{"formula": "amorphous SiO₂ surface with an OH density of 4.1 nm⁻²", "case": "HfCl4 adsorbed on a full inhibitor layer of butanoic acid (bound by nPrCOOH + OH* → C4H7O2* + H2O; 3.4 per nm²), A = 1.45 nm² per cell", "xc": "ωB97M-V//r2SCAN+rVV10", "remark": "not checked against measurements; one patch of a glass that a learned potential made; the slab has a lower form", "molecular E_ads, negative for exothermic adsorption [eV]": -1.79}
{"formula": "clean W(110)", "case": "methoxo(methyl)bis(methylcyclopentadienyl)hafnium adsorbed on a full inhibitor layer of trimethoxy(propyl)silane (bound by Si(nPr)(OMe)3 → SiC5H13O2* + CH2O* + ½ H2; 2.0 per nm²), less one molecule per cell,, A = 1.48 nm² per cell", "xc": "optB88-vdW//r2SCAN+rVV10", "remark": "not checked against measurements; the reference layer relaxed to a lower form", "molecular E_ads, negative for exothermic adsorption [eV]": -1.63}